Computed values

Ba2SrPbTe2S2 in P2/m; HSE (remark: doubtful: it includes the strain energy of another functional's geometry); Ba$_2$SrPbTe$_4$–Ba$_2$SrPbS$_4$ mixing energy (P2/m endmembers as reference): 78.23 meV/atom